Calculated properties

According to PBE, TaC/2.5 nm HfO2/0.5 nm SiO2 gate stack (oxygen plane: 3 C, contact plane: 2 W, 2nd plane: 1 N) has a W_sep of 8.46 J/m2.